* Cu3CaSi4O12 (space group Im-3): r²SCAN (remark: doubtful) average electron effective mass 7.84 m_e
* AgCuF6 (space group R-3): r²SCAN (remark: doubtful) average electron effective mass 2.15 m_e
* CaGaBSnO6 (space group R3): HSE06 average electron effective mass 0.46 m_e
* ordered MoTe1.25S0.75 (space group Cm): SG4 (remark: doubtful) average electron effective mass 0.74 m_e